First-principles data

Formula	Case	Method	Minimum Al(molecule)–O(inhibitor) distance [Å]	Height of the precursor's Al relative to the undisturbed layer's topmost non-H atom [Å]	Adsorbate net charge from Bader analysis [e]
clean Ru(0001)	isopropoxodimethylaluminium adsorbed on a full inhibitor layer of acetylacetone (enol) (bound by Hacac → C5H7O2* + ½ H2; 2.5 per nm²), less one molecule per cell,, 1.57 nm² surface unit cell	r2SCAN+rVV10	1.90	0.7	0.11